Compound  Symmetry  Case  Method  Result  lab value
BaAgTeF  P4/nmm, #129  -  DFT-LDA  volume 22.9 Å³ per atom  -
LaTiGa4 intermetallic  P6/mmm, #191  lattice parameters set to SrTiGa4 values  r2SCAN meta-GGA  density of states within about 0.2 eV of the Fermi level 0.510 states/eV per atom  -
InOCl  -  2D form, +2.4% in-plane biaxial strain  HSE06 hybrid DFT  ionization potential 8.84 eV  -
platinum cobalt silicide (PtCoSi4)  R-3m, #166  under 10 GPa  r2SCAN meta-GGA  lattice constant a 3.800 Å; lattice constant c 19.33 Å; density 7.548 g/cm³; mean distance to the nearest neighbour 2.278 Å; mean distance from the Pt site to its 8 nearest neighbours 2.440 Å  -
indium aluminum antimonide (InAlSb2)  P-4m2, #115  -  GW (G0W0@LDA)  computed smallest direct gap 0.975 eV  -
chromium bismuth tin oxide (CrBi2SnO6)  R3, #146  -  SevenNet-0 (machine-learned potential)  elastic constant C11 138.2 GPa; elastic constant C12 110.5 GPa; elastic constant C13 39.15 GPa; elastic constant C33 72.78 GPa; elastic constant C44 6.85 GPa  -
zirconium rhodium bismuth antimonide (Zr2Rh2BiSb)  R3m, #160  +1% axial strain in the [0001] direction  DFT (PBE)  mean transverse strain -0.301 %  -
Sr2SbTaO6  I4/m  -  r2SCAN meta-GGA  mean electron mass 0.52 electron masses  -
emplectite CuBiS2  -  (001) biaxial strain, ε∥ = +3.6%, ε⊥ = 0  DFT (PBE)  computed band gap 0.39 eV  unstrained CuBiS2 (Pnma): band gap 1.65 eV (approximate value)
lanthanum yttrium oxide (La4Y2O9)  C2/m, #12  (001) biaxial strain, ε∥ = +1.6%, ε⊥ = 0  DFT-LDA  energy relative to the unstrained cell 6.703 meV/atom; mean in-plane stress, positive in tension 4.329 GPa  -
strontium aluminum tantalum oxide (Sr2AlTaO6)  P4/mmm, #123  -  MACE-MPA-0 (machine-learned potential)  bulk modulus 161 GPa  -
Al2AsSb  R3m, #160  (11-20) in-plane biaxial strain of +2%  r2SCAN+rVV10  computed smallest direct gap 0.629 eV  -
hafnium selenide (HfSe2)  -  2D form  PBE+D3(BJ)  hole mass (harmonic mean over directions) 0.175 m_e  -
wurtzite HgTe  -  (11-20) biaxial strain, ε∥ = +1.5%, ε⊥ = 0  DFT-LDA  mean distance to the nearest neighbour 2.820 Å; shortest distance from Hg to its first shell of neighbours 2.820 Å; longest distance from Hg to its first shell of neighbours 2.832 Å  -
lutetium manganese tin germanide (LuMn6Sn4Ge2)  P6/mmm, #191  -  DFT (PBE)  energy of formation -0.20 eV per atom  -
cesium zinc chloride (Cs4ZnCl6)  Im-3m, #229  -  PBE0@PBE  computed band gap 6.03 eV  -